HSE06 + transition-state theory with r2SCAN prefactors run on H at an interstitial site in amorphous In-Ga-Zn oxide (In:Ga:Zn = 2:3:1 at. ratio), sample #3, 174 atoms (remark: a learned potential made the glass; the activation energy is too high, to judge by measurements) finished: log10 of the defect diffusion coefficient in cm²/s at 100 °C, with the Fermi level at the CBM and trapping at charge -1 = -16.4
DFT-HSE06 run on β-Si3N4, interstitial B atom (remark: a lower state may be missing; a charge may not be stable; an unsure finite-size correction; the carriers may be the host's own; the host's gap may be too narrow; this method missed its lab check) finished: charge-state transition level (4-/5-) referenced to the VBM = 5.69 eV, charge-state transition level (4-/5-) under the CBM = 0.07 eV
transition-state theory on r2SCAN+rVV10 run on amorphous GeS2, one HF molecule, at one cell's bottleneck, centred 3.3 Å from the nearest atom of the undisturbed glass, closest contact H to S 2.70 Å (remark: not checked against measurements; a learned potential made the glass; uncertain by an order of magnitude or more; a real film may be far more permeable) finished: decimal logarithm of the permeability P (mol m⁻¹ s⁻¹ Pa⁻¹) of that simulation cell in the dilute-gas limit at 200 °C = -9.9, decimal logarithm of the permeability P (mol m⁻¹ s⁻¹ Pa⁻¹) of that simulation cell in the dilute-gas limit at 400 °C = -10.6
r2SCAN on r2SCAN+rVV10 geometries run on isolated slab with 6 metal-atom layers built from bulk ferroelectric Pca21 Hf0.5Zr0.5O2 in the (111) orientation, polar axis c, Hf and Zr in alternate planes, with 1 × (OH⁻ added on the positive face and H⁺ added on the negative face), doped with 2 N for O and 1 O vacancy per 45 Å² cell, dopants in the outermost cation layer at the polarization's negative face (remark: not checked against measurements; includes a lasting rearrangement of the host) finished: N solution energy E_sol (NH3 as source, H2O as by-product) = 2.387 eV per N
r2SCAN+rVV10 run on amorphous La2Si2O7, one Ar atom, at one cell's bottleneck, in a ring of 2 La, 4 Si and 6 O atoms, centred 1.58 Å from the nearest atom of the undisturbed glass, closest contact Ar to Si 2.64 Å (remark: a learned potential made the glass; bonds of the glass change; one of the path's saddles is unconfirmed, so the barrier may be too low) finished: hop length d over the migration barrier = 4.7 angstrom, largest shift in position of a glass atom from before to after the hop = 1.7 angstrom, energy barrier for that single jump from its higher-energy side at coarser settings = 0.17 eV, activation energy for that single hop out of the deeper well (coarser computational settings) = 3.05 eV
harmonic transition-state theory on RPBE//rev-vdW-DF2 run on the reaction Cu(hfac)2* + O* → Cu(hfac)* + CF3C(O)2CHC(CF3)O* on Cu(111), hfac: hexafluoroacetylacetonate (remark: only an estimate, as no saddle converged) finished: log₁₀(k_1/s⁻¹), forward step, per site with θ = 1 for each adsorbed reactant, T = 200 °C = -6.8, log₁₀(k_1/s⁻¹), forward step, per site with θ = 1 for each adsorbed reactant, T = 300 °C = -3.6, log₁₀(k_1/s⁻¹), forward step, per site with θ = 1 for each adsorbed reactant, T = 400 °C = -1.3, log10 of the site-normalized backward rate constant in s⁻¹ at unit coverages, 300 °C = -0.9
PBEsol on r2SCAN geometries run on Ga on Ta's site in amorphous Ta4N, mean over sites (remark: not checked against measurements; a learned potential made the glass) finished: substitutional formation energy referenced to bulk Ga and bulk Ta = 0.53 eV
r2SCAN on r2SCAN+rVV10 geometries run on adsorbate-free Mo(110), surface Mo atom (bonded to 10 Mo, and to Nb and Cl of the adsorbate; 0.1 Å above the adsorbate-free surface's top heavy atom; one of 4 alike) beside reacted NbCl5 (split into Cl2Nb (on Mo) and 3 × Cl (on Mo)), adsorbed at a surface density of 0.89 × 10¹⁴ per cm² (remark: other products may be lower) finished: Mo Bader charge (ground state) = 0.08 e, final-state partial charge on Mo from Bader analysis, including the charge of the core hole = -0.37 e, highest minus lowest initial-state Mo 3d5/2 core-level shift (CLS) among like atoms = 0.31 eV
DFT-r2SCAN run on Ta solute atom in the Σ9 (221)/[1-10] symmetric tilt GB of face-centred cubic Rh, solute concentration at the boundary of 1 atom/0.87 nm² (remark: this method missed its lab check) finished: E_seg,min (from a bulk Rh substitutional site, negative if bound) = -0.21 eV
LAK on r2SCAN geometries run on AlP (F-43m) with C on 6.25% of the Al sites (1.5×10²¹ cm⁻³), periodic array of neutral dopants, at the undoped r2SCAN lattice, no spin-orbit coupling (remark: not checked against measurements) finished: zone-folding-corrected conduction-band group velocity relative to the undoped band's, at the Fermi level that one electron per dopant would give = 0.80, unfolded conduction-band spectral weight at the Fermi level expected for one electron per dopant = 63 %, C character of the conduction band at the Fermi level corresponding to one electron per dopant = 14 %, host CB weight on the substitution site before doping (at E_F for one electron per dopant) = 3.6 %
rev-vdW-DF2 on r2SCAN+rVV10 geometries run on hydrogenated amorphous silicon carbide (a-SiC:H, 42 at.% H, Si40C44H60 cell), reaction Si-H + CH3OH → Si-OCH3 + H2 of one molecule with one Si-H bond, at one 1.5 Å bond picked for a low transition state and for a low product, with the attacked Si bonded to 1 H and 3 C, and the leaving H to 1 Si (remark: not checked against measurements; the glass is a bond-switching model) finished: insertion energy of the intact molecule from the gas phase to a site beside the bond in the empty glass = -0.12 eV
rev-vdW-DF2 run on AlI3 adsorbed on Al-terminated D023-ZrAl3(110) (remark: some starts fell apart, so it may be short-lived) finished: zero-point energy change on adsorption (ΔZPE) = 0 eV, net atoms-in-molecules (AIM) charge of the adsorbate = -1.17 e, adsorbate-induced work function change, one adsorbate per 1.47 nm² = 0.32 eV, highest harmonic vibrational frequency of the adsorbate = 270 cm⁻¹
DFT-HSE06 run on N on O's site near the interface of amorphous HfO2 on amorphous InGaZn4O7, 6.5 Å into the amorphous InGaZn4O7 from interface 2, at a site bonded to 1 Ga + 1 In + 2 Zn, Fermi level at the VBM of amorphous InGaZn4O7, against N2 molecules and O2 molecules (remark: one site in one model; includes a wider rearrangement of the stack; not converged with the cell's size; not checked against measurements) finished: defect formation energy in charge state +2 = 1.06 eV, defect formation energy in charge state +1 = 3.14 eV
DFT-HSE06 run on N on O's site in amorphous In-Ga oxide (In:Ga = 1:5), mean over 8 sites with 3 Ga around the replaced O (remark: a learned potential made the glass; not checked against measurements, and a related check on crystals missed; the RPA puts such levels lower in energy) finished: charge-state transition level (+/-) under the CBM = 1.09 eV
binary-encounter-Bethe (BEB) theory on G0W0 levels//ωB97X-D3(BJ) run on gaseous SiMe(NH2)2, name: diamido(methyl)silicon (remark: not checked against measurements) finished: k_ion (Maxwellian electrons, k_BT = 2 eV) = 7.3e-16 m³/s, k_ion (Maxwellian electrons, k_BT = 3 eV) = 4.1e-15 m³/s, k_ion (Maxwellian electrons, k_BT = 5 eV) = 2.1e-14 m³/s, k_ion (Maxwellian electrons, k_BT = 10 eV) = 9.7e-14 m³/s
r2SCAN+rVV10 run on amorphous phase of Y2Si2O7, reaction Si-O + HF → Si-F + H-O of one molecule with one Si-O bond, attack on Si bonded to 4 O, cleaving one typical 1.64 Å bond to O that bridges 2 Si at 134° (remark: barely checked against measurements; a learned potential made the glass; other bonds change too; probably about 0.2 eV too low, to judge by coupled cluster on molecules; the search is unsure in glasses with a metal; includes the molecule's move from another atom, where it may react more easily; leaves out any barrier to the bond's final parting) finished: activation energy E_a from the lowest-energy pre-reaction state at the bond = 0.15 eV